DFT results

* the reaction Ru(cyclo[CH2CHCHCHCHCH])(cymene)* → Ru(cymene)* + cyclo[CH2CHCHCHCHCH]* on Ru(10-11), cymene: p-cymene: r2SCAN+rVV10//rev-vdW-DF2 (remark: this method puts whole depositions too far uphill) reaction energy (each species adsorbed separately) -0.40 eV
* the reaction SiH3OC(CH3)(CHC(CH3)(O))* → acac* + SiH3* on Mo(110), acac: acetylacetonate: RPBE//rev-vdW-DF2 (remark: not checked against measurements; a lower, chelated state may have been missed) reaction energy (each species adsorbed separately) -0.66 eV